DFT results

crystal	space group	method	remark	ΔE_mix vs. P4mm MgHfZrPd and P4mm MgTiZrPd [meV atom⁻¹]
Pd3Zr3TiHf2Mg3	Cmm2, no. 35	WC	doubtful: it includes the strain energy of another functional's geometry	7.815